{"formula": "Bi3SbAsSe2", "sg": "P-1", "xc": "PBEsol", "crystallographic density Dx [g/cm³]": 7.877, "mean NN distance [Å]": 2.818, "cell length a [Å]": 7.556, "cell length b [Å]": 8.293, "lattice constant c [Å]": 8.296, "mean separation ⟨d⟩ between antimony and its 5 closest neighbors [Å]": 3.075}
{"formula": "PdPtSi₂S₆", "sg": "Cm", "xc": "r2SCAN+rVV10", "crystallographic density Dx [g/cm³]": 4.399, "mean NN distance [Å]": 2.179, "cell length a [Å]": 14.04, "cell length b [Å]": 3.419, "lattice constant c [Å]": 9.124, "interaxial angle β in the conventional cell [°]": 108.5}
{"formula": "ordered Mg₀.₂₅Cd₀.₇₅Te₀.₇₅Se₀.₂₅", "sg": "R3m", "xc": "HSE06", "crystallographic density Dx [g/cm³]": 5.157, "mean NN distance [Å]": 2.711, "cell length a [Å]": 9.081, "lattice constant c [Å]": 11.14, "mean separation ⟨d⟩ between tellurium and its 4 closest neighbors [Å]": 2.818, "mean separation ⟨d⟩ between selenium and its 4 closest neighbors [Å]": 2.679}
{"formula": "In₂Al₂BAs₂P₃", "sg": "Cm", "xc": "HSE06", "crystallographic density Dx [g/cm³]": 4.224, "mean NN distance [Å]": 2.280, "cell length a [Å]": 12.76, "cell length b [Å]": 3.884, "lattice constant c [Å]": 9.641, "interaxial angle β in the conventional cell [°]": 117.9}
{"formula": "Cd₂Zn₃HgS₅Te", "sg": "P1", "xc": "HSE06", "crystallographic density Dx [g/cm³]": 5.244, "mean NN distance [Å]": 2.429, "cell length a [Å]": 6.638, "cell length b [Å]": 7.042, "lattice constant c [Å]": 7.094, "mean separation ⟨d⟩ between zinc and its 4 closest neighbors [Å]": 2.408}
{"formula": "SrNiSnSi", "sg": "Pm", "xc": "PBEsol", "crystallographic density Dx [g/cm³]": 5.857, "mean NN distance [Å]": 2.612, "mean separation ⟨d⟩ between silicon and its 3 closest neighbors [Å]": 2.493, "mean separation ⟨d⟩ between tin and its 3 closest neighbors [Å]": 2.556}
{"formula": "Cd₃SnPb₂As₃Sb₃", "sg": "Cm", "xc": "r2SCAN", "crystallographic density Dx [g/cm³]": 6.210, "mean NN distance [Å]": 2.692, "cell length a [Å]": 7.811, "cell length b [Å]": 13.55, "lattice constant c [Å]": 7.829, "interaxial angle β in the conventional cell [°]": 109.6}
{"formula": "Mg₃S₂Te", "sg": "Cm", "xc": "HSE06", "crystallographic density Dx [g/cm³]": 2.825, "mean NN distance [Å]": 2.503, "cell length a [Å]": 7.235, "cell length b [Å]": 12.57, "lattice constant c [Å]": 7.247, "interaxial angle β in the conventional cell [°]": 109.2}
{"formula": "Pt₃S₄", "sg": "Pm-3n", "xc": "r2SCAN", "crystallographic density Dx [g/cm³]": 8.591, "mean NN distance [Å]": 2.301, "cell length a [Å]": 6.509, "mean separation ⟨d⟩ between sulfur and its 3 closest neighbors [Å]": 2.301}
{"formula": "ZrTi₂Pt₄Si₄", "sg": "Imm2", "xc": "r2SCAN", "crystallographic density Dx [g/cm³]": 10.45, "mean NN distance [Å]": 2.464, "cell length a [Å]": 3.965, "cell length b [Å]": 6.775, "lattice constant c [Å]": 12.78, "mean separation ⟨d⟩ between zirconium and its 6 closest neighbors [Å]": 2.831}
{"formula": "CaTi2In2Ga2", "sg": "Imm2", "xc": "r2SCAN", "crystallographic density Dx [g/cm³]": 5.996, "mean NN distance [Å]": 2.837, "cell length a [Å]": 5.468, "cell length b [Å]": 7.176, "lattice constant c [Å]": 7.128, "mean separation ⟨d⟩ between gallium and its 11 closest neighbors [Å]": 3.004}
{"formula": "SrPb₂O₂BrCl", "sg": "P-1", "xc": "r2SCAN+rVV10", "crystallographic density Dx [g/cm³]": 6.236, "mean NN distance [Å]": 2.486, "cell length a [Å]": 7.016, "cell length b [Å]": 7.018, "lattice constant c [Å]": 7.849, "mean separation ⟨d⟩ between chlorine and its 2 closest neighbors [Å]": 2.881}
{"formula": "Cr3Si", "sg": "Pm-3n", "xc": "r2SCAN", "crystallographic density Dx [g/cm³]": 6.833, "mean NN distance [Å]": 2.302, "cell length a [Å]": 4.472, "mean separation ⟨d⟩ between chromium and its 14 closest neighbors [Å]": 2.599, "experiment": "density 6.45 g/cm³ (cubic, theoretical density), a = 4.556 Å (A15)"}
{"formula": "Sc₃PdCu₂Zn₃", "sg": "P-62m", "xc": "PBEsol", "crystallographic density Dx [g/cm³]": 6.487, "mean NN distance [Å]": 2.624, "mean separation ⟨d⟩ between scandium and its 13 closest neighbors [Å]": 2.930}
{"formula": "TeO₂", "sg": "Pmc2₁", "xc": "HSE06+D3", "crystallographic density Dx [g/cm³]": 5.668, "mean NN distance [Å]": 1.862, "cell length a [Å]": 5.327, "mean separation ⟨d⟩ between tellurium and its 3 closest neighbors [Å]": 1.894, "experiment": "TeO2 (phase not stated): density 5.89 g/cm³ (given as specific gravity)"}
{"formula": "LaSeO", "sg": "Cmce", "xc": "PBEsol", "crystallographic density Dx [g/cm³]": 6.391, "mean NN distance [Å]": 2.395, "cell length a [Å]": 13.53, "cell length b [Å]": 5.997, "lattice constant c [Å]": 5.993, "nearest-neighbor distance averaged over Se atoms [Å]": 2.413}